Calculated properties

Compound	Symmetry	Theory	Result
Y2MgIr4Ga3	P-4m2, tetragonal	r2SCAN	per-atom electron population of the occupied Y(4d) states 1.8; DOS-weighted average of E − E_F over occupied Y 4d states -2.84 eV; per-atom electron population of the occupied Ir(5d) states 8.2; DOS-weighted average of E − E_F over occupied Ir 5d states -2.53 eV; per-atom electron population of the occupied Ga(4s) states 1.2; DOS-weighted average of E − E_F over occupied Ga 4s states -7.30 eV
K3U4O12	R-3m, rhombohedral	r2SCAN+U	per-atom electron population of the occupied K(3p) states 6.0; occupied K 3p band center relative to the valence band maximum -12.62 eV; per-atom electron population of the occupied U(6d) states 1.6; occupied U 6d band center relative to the valence band maximum -3.77 eV; per-atom electron population of the occupied U(5f) states 2.5; occupied U 5f band center relative to the valence band maximum -1.84 eV
ScMn2Al	P4mm	r2SCAN	per-atom electron population of the occupied Sc(3d) states 2.0; DOS-weighted average of E − E_F over occupied Sc 3d states -1.30 eV; per-atom electron population of the occupied Mn(3d) states 5.6; DOS-weighted average of E − E_F over occupied Mn 3d states -2.97 eV; per-atom electron population of the occupied Al(3p) states 2.7; DOS-weighted average of E − E_F over occupied Al 3p states -2.92 eV
HfCu2Ga2	P4/nmm, tetragonal	r2SCAN	per-atom electron population of the occupied Hf(5d) states 3.0; DOS-weighted average of E − E_F over occupied Hf 5d states -2.21 eV; per-atom electron population of the occupied Cu(3d) states 9.7; DOS-weighted average of E − E_F over occupied Cu 3d states -3.65 eV; per-atom electron population of the occupied Ga(4s) states 1.1; DOS-weighted average of E − E_F over occupied Ga 4s states -7.17 eV
Ce2FeO5	Pnma	r2SCAN+U	per-atom electron population of the occupied Ce(5d) states 1.3; occupied Ce 5d band center relative to the valence band maximum -4.48 eV; per-atom electron population of the occupied Ce(4f) states 1.0; occupied Ce 4f band center relative to the valence band maximum -1.45 eV; per-atom electron population of the occupied Fe(3d) states 5.7; occupied Fe 3d band center relative to the valence band maximum -6.83 eV
ZrCu3Zn	P21/m	r2SCAN	per-atom electron population of the occupied Zr(4d) states 3.3; DOS-weighted average of E − E_F over occupied Zr 4d states -2.26 eV; per-atom electron population of the occupied Cu(3d) states 9.7; DOS-weighted average of E − E_F over occupied Cu 3d states -3.39 eV; per-atom electron population of the occupied Zn(3d) states 10; DOS-weighted average of E − E_F over occupied Zn 3d states -7.49 eV
half-Heusler titanium nickel tin	-	r2SCAN	per-atom electron population of the occupied Sn(5p) states 3.2; occupied Sn 5p band center relative to the valence band maximum -2.66 eV
Ti3Ni7As4	C2/m, monoclinic	r2SCAN	per-atom electron population of the occupied Ti(3d) states 3.0; DOS-weighted average of E − E_F over occupied Ti 3d states -2.36 eV; per-atom electron population of the occupied Ni(3d) states 8.9; DOS-weighted average of E − E_F over occupied Ni 3d states -2.36 eV; per-atom electron population of the occupied As(4s) states 1.6; DOS-weighted average of E − E_F over occupied As 4s states -12.90 eV
K2ZnSi2O6	C222_1, orthorhombic	r2SCAN	per-atom electron population of the occupied O(2p) states 5.2; occupied O 2p band center relative to the valence band maximum -2.44 eV
Mg2ZnCrN4	I-42m, tetragonal	r2SCAN	per-atom electron population of the occupied Zn(3d) states 9.9; occupied Zn 3d band center relative to the valence band maximum -5.78 eV; per-atom electron population of the occupied Cr(3d) states 4.2; occupied Cr 3d band center relative to the valence band maximum -3.50 eV; per-atom electron population of the occupied N(2p) states 4.5; occupied N 2p band center relative to the valence band maximum -2.43 eV
Rb4Pt2AsP	Amm2, orthorhombic	r2SCAN+rVV10	per-atom electron population of the occupied As(4p) states 4.3; DOS-weighted average of E − E_F over occupied As 4p states -2.03 eV; per-atom electron population of the occupied P(3p) states 4.1; DOS-weighted average of E − E_F over occupied P 3p states -2.63 eV
CaLaAgS3	Cmcm	r2SCAN	per-atom electron population of the occupied Ag(4d) states 9.8; occupied Ag 4d band center relative to the valence band maximum -3.78 eV; per-atom electron population of the occupied La(5d) states 1.9; per-atom electron population of the occupied La(4f) states 0.2; occupied La 4f band center relative to the valence band maximum -1.28 eV; per-atom electron population of the occupied S(3p) states 5.0
CuAl	Pmmn, orthorhombic	r2SCAN	per-atom electron population of the occupied Cu(3d) states 9.7; DOS-weighted average of E − E_F over occupied Cu 3d states -3.94 eV; per-atom electron population of the occupied Al(3p) states 2.5; DOS-weighted average of E − E_F over occupied Al 3p states -4.58 eV
GdVOSe2	C2/m, monoclinic	r2SCAN	per-atom electron population of the occupied O(2p) states 4.9; DOS-weighted average of E − E_F over occupied O 2p states -4.89 eV; per-atom electron population of the occupied Se(4p) states 4.6; DOS-weighted average of E − E_F over occupied Se 4p states -3.34 eV
NaSrTaS4	P2_1/m, monoclinic	r2SCAN+rVV10	per-atom electron population of the occupied Ta(5d) states 3.7; per-atom electron population of the occupied S(3p) states 4.8; occupied S 3p band center relative to the valence band maximum -1.84 eV
CsAuTiSe3	C2/m, monoclinic	r2SCAN+rVV10	per-atom electron population of the occupied Se(4p) states 4.7; occupied Se 4p band center relative to the valence band maximum -2.05 eV
Sr2Mg3In4Al	P-4m2, tetragonal	r2SCAN	per-atom electron population of the occupied In(5s) states 1.4; DOS-weighted average of E − E_F over occupied In 5s states -5.50 eV; per-atom electron population of the occupied In(5p) states 3.0; DOS-weighted average of E − E_F over occupied In 5p states -1.99 eV; per-atom electron population of the occupied Al(3p) states 2.4; DOS-weighted average of E − E_F over occupied Al 3p states -2.82 eV
C4H10ClNO	P-1, triclinic	r2SCAN+rVV10	per-atom electron population of the occupied C(2p) states 2.8; occupied C 2p band center relative to the valence band maximum -4.82 eV; per-atom electron population of the occupied H(1s) states 0.7; occupied H 1s band center relative to the valence band maximum -5.40 eV; per-atom electron population of the occupied O(2p) states 4.5; occupied O 2p band center relative to the valence band maximum -3.38 eV
CsRb2UF6	R3, rhombohedral	r2SCAN+U	per-atom electron population of the occupied Cs(5p) states 5.9; occupied Cs 5p band center relative to the valence band maximum -10.25 eV; per-atom electron population of the occupied Rb(4p) states 6.0; occupied Rb 4p band center relative to the valence band maximum -12.70 eV; per-atom electron population of the occupied U(6d) states 0.9; occupied U 6d band center relative to the valence band maximum -6.87 eV
Li2MgHgF8	Cmmm, orthorhombic	r2SCAN	per-atom electron population of the occupied Hg(5d) states 9.3; occupied Hg 5d band center relative to the valence band maximum -5.70 eV; per-atom electron population of the occupied F(2p) states 5.7; occupied F 2p band center relative to the valence band maximum -1.91 eV
Y3Mn4Ge4	Immm, orthorhombic	r2SCAN	per-atom electron population of the occupied Ge(4p) states 3.4; DOS-weighted average of E − E_F over occupied Ge 4p states -2.93 eV
Zr2CoCuSn2	P3m1, trigonal	r2SCAN	per-atom electron population of the occupied Sn(5s) states 1.3; DOS-weighted average of E − E_F over occupied Sn 5s states -8.49 eV; per-atom electron population of the occupied Sn(5p) states 3.2; DOS-weighted average of E − E_F over occupied Sn 5p states -3.32 eV
KBaUBr6	P-31c, trigonal	r2SCAN+U	per-atom electron population of the occupied K(3p) states 6.0; occupied K 3p band center relative to the valence band maximum -14.18 eV; per-atom electron population of the occupied Ba(5p) states 6.0; occupied Ba 5p band center relative to the valence band maximum -13.40 eV; per-atom electron population of the occupied U(6d) states 1.7; per-atom electron population of the occupied U(5f) states 3.2
Rb2Pb2BiSb	P3m1, trigonal	r2SCAN+rVV10	per-atom electron population of the occupied Bi(6s) states 1.7; occupied Bi 6s band center relative to the valence band maximum -10.52 eV; per-atom electron population of the occupied Bi(6p) states 3.6; occupied Bi 6p band center relative to the valence band maximum -1.85 eV; per-atom electron population of the occupied Sb(5s) states 1.7; occupied Sb 5s band center relative to the valence band maximum -8.84 eV